Simulation summary

Calculations on a (100) film of BaMnN3 (about 8 Å thick (on the ordered crystal's own axes), with Re for the outermost Mn) with HISS yield a DOS near EF (about ±0.2 eV) of 0.308 states/eV per atom.
Calculations on a (001) film of AuPd3Sn (about 9 Å thick (on the ordered crystal's own axes)) with HISS yield a DOS near EF (about ±0.2 eV) of 0.338 states/eV per atom.
Calculations on the (001) surface of WPt2 (space group Cmcm) (11.3 Å film) with r²SCAN+SOC yield a DOS near EF (about ±0.2 eV) of 0.510 states/eV per atom.
With HSE06, we obtain for the (110) surface of La3Ag2Zn (space group P4/mmm) (10.6 Å film) a DOS near EF (about ±0.2 eV) of 0.828 states/eV per atom.
Calculations on the (100) surface of BaPd5Ga2 (space group Immm) (9.9 Å film) with HSEsol yield a DOS near EF (about ±0.2 eV) of 0.242 states/eV per atom.
Calculations on a sheet of ScTe3 (space group Cmcm) (1 layer) with r2SCAN yield a DOS near EF (about ±0.2 eV) of 0.217 states/eV per atom.
Calculations on Co3MoTi4 (space group P4/mmm) with HSE12 yield a DOS near EF (about ±0.2 eV) of 0.577 states/eV per atom.
With r2SCAN, we obtain for a (11-20) film of PdAuCuSn2 (about 9 Å thick (on the ordered crystal's own axes), with Bi for the outermost Sn) a DOS near EF (about ±0.2 eV) of 0.360 states/eV per atom.
With PBEsol, we obtain for CaRhSn2 (space group Cmcm) a DOS near EF (about ±0.2 eV) of 0.403 states/eV per atom.
Calculations on the (11-20) Au2SbSn surface (space group R3m) (10.3 Å film) with vdW-DF-cx (remark: doubtful) yield a DOS near EF (about ±0.2 eV) of 0.375 states/eV per atom.
With LDA, we obtain for a (110) film of CuGeP2 (about 8 Å thick (on the ordered crystal's own axes)) a DOS near EF (about ±0.2 eV) of 0.318 states/eV per atom.
Calculations on a (001) film of Au2Cu3 (about 15 Å thick, with Pd for the outermost Au) with HSEsol+SOC yield a DOS near EF (about ±0.2 eV) of 0.258 states/eV per atom.
Calculations on Ca5Pd4Au (space group P4/mmm) with HISS (remark: doubtful) yield a DOS near EF (about ±0.2 eV) of 0.297 states/eV per atom.
With r²SCAN+rVV10, we obtain for the (001) surface of NiCu2Sn4 (space group C2/m) (5.1 Å film) (remark: doubtful) a DOS near EF (about ±0.2 eV) of 0.327 states/eV per atom.
Calculations on the (10-10) surface of ZrNi2Sn (space group P63/mmc) (11.0 Å film) with HISS yield a DOS near EF (about ±0.2 eV) of 0.427 states/eV per atom.
With PBEsol, we obtain for the (010) Hf2S3 surface (space group C2/m) (10.6 Å film) a DOS near EF (about ±0.2 eV) of 0.417 states/eV per atom.
Calculations on the (100) surface of Ta3TiC4 (space group I4/mmm) (6.6 Å film) with PBEsol yield a DOS near EF (about ±0.2 eV) of 0.287 states/eV per atom.
Calculations on MoNb5Ti2 (space group I4/mmm) with HSE06 yield a DOS near EF (about ±0.2 eV) of 1.196 states/eV per atom.
With LDA, we obtain for the (10-10) Fe5Sn surface (space group P-3m1) (7.1 Å film) a DOS near EF (about ±0.2 eV) of 0.949 states/eV per atom, a DOS spin polarization near EF of -41.30 % and a maximum site-projected spin moment of 2.471 μB.
With r2SCAN, we obtain for the (110) AuMgY2 surface (space group P4/mmm) (12.9 Å film) a DOS near EF (about ±0.2 eV) of 0.891 states/eV per atom.
Calculations on the (110) CoCu8 surface (space group I4/mmm) (10.6 Å film) with LDA yield a DOS near EF (about ±0.2 eV) of 0.751 states/eV per atom, a DOS spin polarization near EF of -52.84 % and a maximum site-projected spin moment of 1.102 μB.
With r2SCAN, we obtain for the (110) MoNiPdPt surface (space group P4mm) (5.7 Å film) a DOS near EF (about ±0.2 eV) of 0.913 states/eV per atom.
With HISS, we obtain for the (11-20) CuPd surface (space group R-3m) (9.4 Å film) (remark: doubtful) a DOS near EF (about ±0.2 eV) of 0.191 states/eV per atom.
Calculations on a (110) film of AgAuGaSc (about 9 Å thick, with Cu for the outermost Ag) with PBEsol yield a DOS near EF (about ±0.2 eV) of 0.464 states/eV per atom.
With r2SCAN, we obtain for the (101) surface of Ba9In4 (space group I4/m) (10.8 Å film) a DOS near EF (about ±0.2 eV) of 0.884 states/eV per atom.
Calculations on the (100) Cu3Ni4 surface (space group I4/mmm) (3.7 Å film) with PBEsol yield a DOS near EF (about ±0.2 eV) of 1.112 states/eV per atom, a DOS spin polarization near EF of -65.36 % and a maximum site-projected spin moment of 0.737 μB.
Calculations on Ba2PSb2Sc2 (space group I4/mmm) with HSE06 yield a DOS near EF (about ±0.2 eV) of 0.737 states/eV per atom.
With PBEsol, we obtain for the (111) surface of L12 TiAl3 (space group Pm-3m) (11.4 Å film) a DOS near EF (about ±0.2 eV) of 0.386 states/eV per atom.
Calculations on the (110) AuInSb surface (space group F-43m) (9.4 Å film) with HSE06 (remark: doubtful) yield a DOS near EF (about ±0.2 eV) of 0.416 states/eV per atom.
Calculations on the (11-20) CuGe2La2Pd surface (space group P-6m2) (8.6 Å film) with PBEsol yield a DOS near EF (about ±0.2 eV) of 0.836 states/eV per atom.
Calculations on a (001) film of TiGa2 (about 12 Å thick) with r2SCAN yield a DOS near EF (about ±0.2 eV) of 0.382 states/eV per atom.
With PBEsol, we obtain for the (110) surface of CuInSn2 (space group P4/mmm) (11.3 Å film) a DOS near EF (about ±0.2 eV) of 0.496 states/eV per atom.